First-principles data

When hydroxylated monoclinic ZrO<sub>2</sub> (-111) surface with 4.5 bridging OH/nm², after uptake of 6.0 HF/nm² (surface area of 1.33 nm² per cell) is calculated with r2SCAN+rVV10 (remark: a rebuilt layer, which a real surface needn't reach), the vacuum-level shift ΔE<sub>vac</sub> from the unmodified surface, with the slab-interior potential as reference is 0.25 eV.

When hexagonal Zr<sub>5</sub>Pb<sub>3</sub>Sn (P6<sub>3</sub>/mcm) (geometry optimized at the r²SCAN level) is calculated with LAK, the resistivity–mean free path product for transport along a, constant-λ approximation is 32.5 ×10⁻¹⁶ Ω m², the ρλ along the c axis at constant λ is 14.9 ×10⁻¹⁶ Ω m² and the product of bulk resistivity and electron mean free path ρ<sub>0λ</sub> (constant λ, conductivity averaged over directions) is 23.3 ×10⁻¹⁶ Ω m².

We ran HSE06 on r2SCAN geometries on a Ga atom (bonded to 4 O; 2.50 Å from the defect) at interstitial H (charge -1; as H on metal; nearest metals Ga at 1.7 Å, Ga at 1.8 Å, Ga at 2.5 Å, In at 2.8 Å and Ga at 3.2 Å) in amorphous InGaZnO<sub>4</sub> cooled from the melt at 270 K/ps (remark: such values missed their lab check; a learned potential made the glass; usually not the lowest form at this charge; includes a lasting rearrangement of the glass) and found that its ⁷¹Ga quadrupole coupling constant (C_Q) is 20.0 MHz.

We ran DFT-r2SCAN on an N dangling bond (backed by two Si) near the interface of Si<sub>3</sub>N<sub>4</sub> on the polar faces of Al<sub>0.25</sub>Ga<sub>0.75</sub>N (1.8 Å into the amorphous Si3N4 from interface 2, the N face, (000-1), of Al0.25Ga0.75N against Si3N4, total charge 0, reaction: among the atoms of N• + H2, a step that breaks N-H and N-H and forms N-Si, N-H and Si-H) (remark: one path at one site in one model; not checked against measurements) and found that its IS energy referenced to the separated reactants, neutral dangling bond and gas-phase H<sub>2</sub> is -2.02 eV and its ΔE of reaction, isolated reactants to isolated products is 0.01 eV.

When an unsupported (110) slab of rutile SnO<sub>2</sub> (space group P42/mnm) containing 3 cation layers (clean surface) is calculated with LDA on r2SCAN+rVV10 geometries (remark: not checked against measurements), the surface formation energy (mean of both faces) is 1.41 J m-2, the energy above the bulk P42/mnm rutile phase is 630.1 meV per cation and the absolute vacuum-level difference between the two surfaces is 0.00 eV.

We ran r2SCAN + Boltzmann transport on tetragonal Hf<sub>2</sub>Si (dihafnium silicide) (I4/mcm) (remark: this method missed its lab check) and found that its ρ<sub>a</sub>(373 K), phonon-limited is 42.4 μΩ cm, its electrical resistivity due to phonon scattering at 373 K, current along c is 17.2 μΩ cm and its direction-averaged phonon-limited resistivity at 373 K is 28.5 μΩ cm.

We ran ωB97X-D3(BJ) on gaseous Fe(C2H4)(CO)3⁺ (quartet, cation of: tricarbonyl(ethylene)iron) (remark: a ground state's spin is unsure) and found that its Fe Hirshfeld charge is 0.18 e, its ethylene ligand charge (Hirshfeld) is 0.26 e, its Hirshfeld q<sub>min</sub>(CO ligand) is 0.18 e, its maximum Hirshfeld partial charge among the CO ligands is 0.20 e, its Hirshfeld spin population on the Fe atom is 2.77 and its Hirshfeld spin population on the ethylene ligand is 0.07.

We ran PBEsol on HSE06 geometries on an Y interstitial in silicon-I (charge 0, spin 3/2, about Td symmetry, nucleus: Si with 4 Si at 2.30 to 2.35 Å, 4.86 Å from the atom with the most spin, mean of 4 alike) (remark: the ground state is unsure; probably depends on the cell's size; the isotropic part lacks core polarization) and found that its isotropic HFCC of ²⁹Si is -5.69 MHz and its ²⁹Si dipolar hyperfine coupling T (A∥ = a<sub>iso</sub> + 2T) is 0.03 MHz.

We ran transition-state theory on optB88-vdW//r2SCAN+rVV10 on the reaction N-H* + Ru(EtCp)(dmpd) → N-Ru(dmpd)* + EtCpH (Ru(EtCp)(dmpd) = (2,4-dimethylpentadienyl)(ethylcyclopentadienyl)ruthenium) on AlN(0001) with 75% of the surface Al atoms bearing NH<sub>2</sub> and 25% bearing NH<sub>3</sub> (supercell area 1.00 nm², p<sub>gas</sub> = 10 Pa) (remark: r2SCAN+rVV10 missed its lab check on sticking probabilities; crowded by its periodic images; the polar slab has an unscreened field; with estimated vibrations) and found that its log10 of the rate constant from the adsorbed state in s⁻¹ at 250 °C is -17.5.

We ran HSE06 ΔSCF on r2SCAN+rVV10 geometries on an O atom (in CO2; bonded to C) of reacted CO2 (turned into C2H3O2 (with CH3 from the slab, on Si)) on CH<sub>3</sub>-functionalized a-SiO<sub>2</sub> with 4.1 Si-CH<sub>3</sub> sites per nm² (adsorbate coverage of 0.69 per nm²) (remark: its lab check passed, but had no case like this; one small patch, and a learned potential made the glass; other products may be lower) and found that its E<sub>B</sub>(O 1s) (adsorbate-free surface E<sub>vac</sub> = 0, calibrated to one experimental line) is 536.95 eV and its O 1s chemical shift referenced to the substrate's own O 1s line is -0.33 eV.

We ran r2SCAN+rVV10//rev-vdW-DF2 on the reaction Ti(CH3CH(CH3)O)* → Ti(CH3C(CH3)O)* + H* on Si-terminated C49-TiSi2(021) (axes a < c < b) (remark: this method puts whole depositions too far uphill) and found that its surface reaction energy ΔE, each adsorbate in its own cell is 0.22 eV.

We ran a collision-limit estimate on ωB97M(2)//PBE0-D3(BJ) on the gas-phase reaction SnCl3(NCO) → SnCl3 + NCO (remark: not checked against measurements) and found that its log10 of the upper-bound first-order rate constant (s⁻¹) in the high-pressure limit at 200 °C is -20.7, its log10 of the upper-bound first-order rate constant (s⁻¹) in the high-pressure limit at 300 °C is -13.9 and its log10 of the upper-bound first-order rate constant (s⁻¹) in the high-pressure limit at 400 °C is -9.2.

We ran rev-vdW-DF2 on CH2CHCH2 adsorbed on Ir(211) precovered with 3.7 O per nm² (1.09 nm² cell) and found that its Bader net charge Q<sub>ads</sub> is 0.05 e, its Δφ on adsorption is -0.57 eV and its highest adsorbate normal-mode frequency (harmonic approximation) is 3100 1/cm.

We ran CCSD(T)//ωB97X-D3(BJ) on the gas-phase ion-pair formation e⁻ + SiH3(dmae) → SiH3⁻ + dmae⁺ (rearranged) + e⁻ (dmae: 2-dimethylaminoethoxo) (remark: not checked against measurements) and found that its thermochemical threshold at 0 K is 8.17 eV.

When thermal ALD of rhodium on Rh(111) with RhH(CO)<sub>4</sub> as the precursor, followed by O<sub>2</sub> and then H<sub>2</sub> (doses: 10 Pa for 2 s then 100 Pa for 10 s then 100 Pa for 10 s, with 5 s purges) is calculated with a mean-field microkinetic model on RPBE//rev-vdW-DF2 (worse than guessing on published processes) (remark: this model missed its lab check; the model has no sink for the precursor's carbon, so any that stays limits growth; unlimited, CVD-like growth from an endless supply of gas), the net Rh deposition per ALD cycle at 100 °C is 3200 atoms/nm², the net Rh deposition per ALD cycle at 200 °C is 160000 atoms/nm² and the net Rh deposition per ALD cycle at 300 °C is 150000 atoms/nm².

When the conversion of adsorbed H<sub>2</sub>O and adsorbed iodine into adsorbed HI and adsorbed OH on Mo(321) is calculated with RPBE//rev-vdW-DF2 (remark: not checked against measurements), the surface reaction energy ΔE, each adsorbate in its own cell is 0.79 eV.

When the aqueous equilibrium [SiO2(OH)2]²⁻ + C2H2O4 ⇌ [Si(C2O4)(OH)4]²⁻ (ligand, in any protonation state: oxalate) is calculated with DLPNO-CCSD(T)/CBS//B3LYP-D4 plus ωB97M-V/SMD solvation with no outer waters (remark: not checked against measurements, and ωB97M-V/SMD's mean absolute error on binding constants is 8.1 log units), the logarithm of the equilibrium constant (log_10 K) at 25 °C is 21.1.

When a single Sn_ad on clean Al<sub>2</sub>O<sub>3</sub>(0001) (α phase) (no chemical reaction with the support) is calculated with HSE06+D3(BJ)//r2SCAN+rVV10 (remark: the same calculation in r2SCAN+rVV10 missed its lab check), the energy gain on adsorption of an isolated atom, E(slab) + E(free atom) − E(adatom/slab) is 1.92 eV.

When a complex of a F interstitial and In-site Ge in bixbyite indium oxide (Ia-3) (charge +1, spin 1/2, on the In site with 6 O at a mean 2.18 Å, about C1 symmetry, nucleus: F with 2 In at 2.10 to 2.14 Å and 1 O at 2.34 Å, part of the defect, 2.34 Å from the atom with the most spin) is calculated with DFT-HSE06 (remark: a lower, rearranged state exists; in a test radical the isotropic part was over 25% off the all-electron value), the smallest-magnitude ¹⁹F HFC tensor principal component is -15.8 MHz, the principal value of A(¹⁹F) with the second-largest magnitude is -16.9 MHz, the principal value of A(¹⁹F) with the largest magnitude is 282 MHz and the core-polarization contribution to the isotropic ¹⁹F hyperfine constant is -68.1 MHz.

We ran PBE0-D3(BJ)//ωB97X-D3(BJ) on gaseous WSCl⁺ (triplet, cation of: chlorosulfidotungsten) (remark: the singlet is spin-contaminated, so the true gap is probably about twice this) and found that its ΔE<sub>elec</sub>(singlet − triplet) is 0.35 eV.

When one Mg atom on unsupported perfect graphene (as adsorbed) is calculated with r2SCAN+rVV10, the QTAIM charge of Mg is 0.06 e, the Hirshfeld spin population of Mg, N↑ − N↓ is 0.00 μB, the net magnetic moment (spin) is 0 μB and the closest Mg–C distance is 3.88 Å.

When the gas-phase dissociation SiMe(OH)⁺ → SiMe⁺ + OH is calculated with ωB97M-V//ωB97X-D3(BJ) (remark: not checked against measurements), the ΔE<sub>diss</sub>(0 K) is 3.92 eV.

We ran PBEsol (partly with r2SCAN force constants) + T-matrix and Boltzmann transport on a substitutional Cr atom in diamond-cubic germanium (Fd-3m) (charge state -1, 3 unpaired electrons, free-carrier scattering neglected) (remark: the same calculation in r2SCAN missed its lab check on dopants that give free carriers; leaves out scattering by the defect's spin or reorientation; from a small supercell, whose images affect the defect strongly; the host's gap nearly or wholly closes in this functional) and found that its defect concentration for a 10% reduction in lattice thermal conductivity at 300 K is 1.5e+18 per cm³ and its defect concentration for a 50% reduction in lattice thermal conductivity at 300 K is 4.8e+19 per cm³.

We ran DFT-r2SCAN on Ti diffusion by exchange with a vacancy in cubic Cu (copper) (Fm-3m) (replacing copper, with a copper-site vacancy as its partner) (remark: this method missed its lab check on differences between solutes) and found that its E<sub>a</sub> for diffusion, equilibrium c<sub>v</sub> is 1.85 eV and its extrinsic diffusion activation energy (fixed vacancy concentration) is 0.69 eV.

We ran ωB97M-V//ωB97X-D3(BJ) on gaseous MoO2Et⁻ (rearranged, anion of: ethyldioxomolybdenum) and found that its lowest-energy spin multiplicity is 1.

When gaseous [Ca(Me-amd)2]2 (Me-amd: N,N'-dimethylacetamidinato) is calculated with PBE0-D3(BJ), the shortest Ca-N bond length (center to ligand) is 2.340 Å, the r<sub>max</sub>(Ca–N), central atom to ligand is 2.572 Å, the IAO partial charge of the central Ca atom is 1.74 e, the net atomic charge of the central calcium atom by Bader partitioning is 1.58 e and the interatomic distance between the two central atoms is 3.105 Å.

When an antiparallel bilayer of WSi2N4 in AbBcBbA CbBaBbC stacking (stacking notation starts at the bottom, capitals mark anions) is calculated with HSE06-D3(BJ) on r2SCAN+rVV10 geometries (remark: not checked against measurements; sensitive to the layer spacing, which this method didn't relax), the energy relative to AbBcBbA BaAcAaB stacking is 61.64 meV per unit cell.

When an isolated system of one neutral hydrogen atom and one neutral osmium atom (lowest state found, φ defined by V(r) = (Z_1Z_2e²/4πε_0r)φ(r)) is calculated with scalar-relativistic r2SCAN (remark: not checked against measurements; lacks spin-orbit coupling, which matters here), the screening function at an interatomic distance of 1 Å is 0.00553, the screening function at an interatomic distance of 1.1 Å is 0.00211, the screening function at an interatomic distance of 1.2 Å is -0.000346 and the screening function at an interatomic distance of 1.3 Å is -0.00207.

When the aqueous conversion of [Sr(NH3)(OH)(H2O)5]⁺ (pentagonal bipyramidal, singlet) to [Sr(NH3)(OH)(H2O)6]⁺ (dodecahedral, singlet) (water in the balanced reaction taken as liquid) is calculated with PBE0-D3(BJ)/SMD//B3LYP-D4 with no outer waters (remark: not checked against measurements), the standard-state Gibbs free energy change (25 °C) is -2.1 kJ/mol.

When the gas-phase dissociation Mo(dmae)2 → Mo(dmae) + dmae (dmae: 2-dimethylaminoethoxo) is calculated with ωB97M-V//ωB97X-D3(BJ) (remark: not checked against measurements; a ground state's spin is unsure), the BDE(0 K) is 5.15 eV.

We ran rev-vdW-DF2 on the surface reaction MoO(NH<sub>2</sub>)Cl<sub>3</sub>(ads) → MoO(NH<sub>2</sub>)Cl<sub>2</sub>(ads) + Cl(ads) on the Mo/N-terminated (001) plane of β-Mo<sub>2</sub>N (remark: this method missed its lab check) and found that its intrinsic activation energy of the surface step, from the adsorbed reactant is 0.17 eV.

We ran DFT-HSE06 on Si-site La in sinoite (disilicon dinitride oxide) (chemical potentials referenced to the elemental phases) (remark: a hybrid suits this metal reservoir poorly; not checked against measurements) and found that its formation energy with the Fermi level at midgap is 2.74 eV, its ground-state defect charge for E<sub>F</sub> − E<sub>V</sub> = E<sub>g</sub>/2 is -1 e, its formation energy at the VBM for charge state 0 is 4.13 eV, its formation energy at the VBM for charge state -1 is 6.03 eV and its formation energy at the VBM for charge state -3 is 18.29 eV.